DFT results

DFT (r2SCAN) gives La4Mg in I4/mmm a misfit strain for the best symmetry-preserving match to diamond(001) of 7.6 %, a minimum coincidence cell area on a diamond(001) substrate for lattice mismatch up to 2% of 57 Å², an ε_misfit for the best simple lattice match to diamond(001) without symmetry breaking of 7.6 % and an in-plane strain ε at the optimal simple epitaxial match with diamond(001) of 7.6 %.